Within GFN1-xTB (tight binding), Al2PAs in P3m1 is found to have an elastic stiffness coefficient c44 of 28.13 GPa, an isotropic Poisson ratio (VRH) of 0.294, an empirically predicted hardness HV of 4.956 GPa, a polycrystalline longitudinal sound velocity of 6.036 km/s, a vt (polycrystal) of 3.259 km/s and an elastic-constant Debye temperature TD of 389.6 K.

Within r²SCAN, ZrGeSi2O8 in C2/m ((001) in-plane biaxial strain of +2.4%) is found to have an atomic volume of 9.6 Å3/atom.

potassium hexabromoselenate(IV) in Fm-3m (+1% strain applied along the [111] axis) was studied in r²SCAN, where its total energy per atom referenced to zero strain equals 0.203 meV atom⁻¹ and its uniaxial stress (+ tensile, − compressive) equals 0.230 GPa.

Mg2AsTe2 in P63/mmc (at 1.5 GPa) was studied in PBE, where its density of electronic states g(E) within roughly 0.2 eV on either side of the Fermi level equals 0.640 states/eV per atom.